Calculated properties

Mo3Si [Pm-3n, #223], oxygen atoms inserted at random interstitial positions, N_defects/N_sites = 6.2/100
functional: DFT (PBEsol)
remark: the interstitials may not be on their most stable site; not fully relaxed
minimum O–O nearest-neighbor distance: 2.35 Å
shortest O–Si distance: 1.68 Å
shortest O–Mo distance: 2.00 Å
minimum Si–Si nearest-neighbor distance: 3.59 Å
shortest Si–Mo distance: 2.48 Å
minimum Mo–Mo nearest-neighbor distance: 2.27 Å

monoclinic ZrO2, pair made of a substitutional Sc impurity at the Zr site and a substitutional Ta impurity at the Zr site, defect charge of 0
functional: r2SCAN meta-GGA
remark: such values missed their lab check, which had only other elements
initial-state Zr 3d core-level binding energy shift relative to the pristine crystal for an atom 3.2 Å from the defect center: 0.06 eV
initial-state Zr 3d core-level binding energy shift relative to the pristine crystal for an atom 4.4 Å from the defect center: -0.10 eV

aminated monoclinic HfO2(001) slab with 3.8 NH2 and 3.8 OH per nm², both in bridge sites, O atom (in C7H5CoO2; bonded to C, and to Hf of the surface) of reacted CoCp(CO)2 (turned into C7H7CoNO2 (with NH2 from the slab, on Hf)), coverage = 0.95/nm2
functional: r²SCAN+rVV10
remark: the surface is metastable, as it has a lower form; other products may be lower
interatomic distance between bonded O and C atoms: 1.18 Å
O–Hf bond length to the surface: 2.41 Å
height h above the top non-H atom of the adsorbate-free slab: 0.9 Å

atomic chlorine adsorbed on the Al-terminated (110) surface of Al3Ti with 10.7 preadsorbed carbon atoms per nm², simulation cell of 1.4 nm² in the surface plane
functional: rev-vdW-DF2
remark: the surface itself rearranges; the layer rearranges into a lower form than its reference; the layer has a lower arrangement that the search missed; may include a further rebuilding of the surface
shortest interfacial Cl–Al bond, adsorbate Cl to surface Al: 2.32 Å

elementary step NH2* + * → NH* + H* on Rh(100)
functional: harmonic transition-state theory on optB88-vdW//rev-vdW-DF2
remark: the same calculation in rev-vdW-DF2 missed its lab check on barriers
200 °C forward rate constant, log10(k/s⁻¹): 2.8
300 °C forward rate constant, log10(k/s⁻¹): 4.6
400 °C forward rate constant, log10(k/s⁻¹): 5.9
log₁₀(k_−1/s⁻¹), reverse step, per site with θ = 1 for each reacting adsorbate, T = 300 °C: 2.2

Ag in place of one Ti atom 3.8 Å below the Si/Ti-terminated Ti5Si3(0001) surface
functional: RPBE on rescaled rev-vdW-DF2 geometries
remark: the same calculation in rev-vdW-DF2 missed its lab check on pure metals
substitution energy E_sub (Ag on the Ti site, elemental solid reference states): 2.17 eV

Si, pair made of an Au substitutional and a Se substitutional, spin-polarized, total moment 1 μB at charge state 0 and 0 μB at charge state -1
functional: HSE06 hybrid DFT
charge-state transition level (0/1-) referenced to the VBM: 0.97 eV
charge-state transition level (0/1-) under the CBM: 0.17 eV

amorphous SiO2 with 4.1 OH per nm², band of the symmetric C-H stretch of CH3 bonded to N (2 modes per cell) at the reacting site before the step (O)2Hf(NEtMe)2* + H2O → (O)2Hf(NEtMe)(OH)* + HNEtMe (earlier: Hf(NEtMe)4 binds at O-H and loses NEtMe as HNEtMe, then the grafted group loses NEtMe as HNEtMe to another O-H), 1.5 nm² cell
functional: r²SCAN+rVV10
remark: such values missed their lab check in r2SCAN+rVV10; one small patch, and a learned potential made the glass
mean harmonic wavenumber weighted by IR intensity: 2951 cm^-1
0→1 transition wavenumber (Morse oscillator estimate): 2815 cm^-1
harmonic frequency with H replaced by D: 2119 cm^-1